Task: estimate the hybrid DFT (HSE06) result for Sn substituting for C in 3C-SiC (space group F4̄3m) (charge +2, 2 unpaired electrons) (remark: rough, as its electronic state depends on the k-points).
Answer: on-site spring constant k_min of tin in the most compliant direction 16.5 eV/Å², on-site force constant of Sn along the intermediate principal axis 16.5 eV/Å² and maximum principal value of the onsite force-constant tensor Φ_ii of the tin atom 26.0 eV/Å²